Crystal	Symmetry	Case	Theory	Frequency below which heat is carried (50%) [cm-1]	Frequency below which heat is carried (90%) [cm-1]
MnBi₂CaO₆	R3, no. 146	absolute temperature 300 K	r2SCAN+U	45	200